DFT results

Formula & Space group & Case & Functional & Remark & Result & observed \\
\hline
AlTi & No. 63 & at the lattice parameters of HfAl & DFT-r2SCAN & - & mean density of states in a window of roughly ±0.2 eV centred on E$_{F}$ 0.811 states/eV per atom; Fermi-surface average of v$_{F}$ 3.453 10⁵ m/s & - \\
BaO6BrCl & Cc & +2.4% biaxial strain in the (010) plane & DFT-PBEsol & doubtful & electron effective mass m* 1.72 m₀ & - \\
Ti2NF2Cl & Pmmm & - & DFT-PBEsol & - & mean density of states in a window of roughly ±0.2 eV centred on E$_{F}$ 0.420 states/eV per atom & - \\
Cd$_{2}$SSe & No. 8 & Cm atomic arrangement with 56% mixed pairs & DFT-r2SCAN & - & formation energy from the elements -0.77 eV/atom & - \\
TiMo3S6Se2 & - & sheet, +3% biaxial strain in its plane & GFN1-xTB (tight binding) & doubtful: the gap is so narrow that the bands may be crossed or inverted & theoretical lowest direct bandgap 0.086 eV & - \\
AlSb & - & under 1.5 GPa & GW (G0W0 from PBE) & - & theoretical lowest direct bandgap 2.436 eV & AlSb (F-43m) at ambient pressure: smallest direct gap 2.2 eV \\
MoSeS & P-3m1 & +1.6% biaxial strain in the (0001) plane, other dimensions held & rev-vdW-DF2 & - & harmonic mean of the directional hole effective masses 0.819 m₀; strain energy per atom 6.883 meV atom⁻¹; average in-plane normal stress (+ tensile, − compressive) 3.711 GPa & - \\
Ga$_{2}$B$_{3}$P$_{5}$ & No. 44 & +1.2% [001] uniaxial strain & DFT-r2SCAN & - & electron effective mass m* 0.33 m₀ & - \\
Ga$_{3}$InSe$_{4}$ & No. 8 & +1.6% biaxial strain parallel to (100) & HSE06@PBE & - & theoretical lowest direct bandgap 1.019 eV & - \\
HfGeSi2O8 & Pm & -1.5% biaxial strain in the (010) plane & PET-OMAD-S (machine-learned potential) & - & strain energy per atom 6.285 meV atom⁻¹; average in-plane normal stress (+ tensile, − compressive) -7.391 GPa & - \\
SnSi$_{5}$Ge$_{6}$ & No. 6 & +0.8% [100] uniaxial strain & GLLB-SC & - & harmonic mean of the directional hole effective masses 0.141 m₀ & - \\
Ga$_{2}$In$_{4}$P$_{3}$As$_{3}$ & No. 8 & +1.8% shear, axes [001] and [010] & DFT-PBEsol & - & strain energy per atom 0.572 meV atom⁻¹; σ$_{shear}$ 0.409 GPa & - \\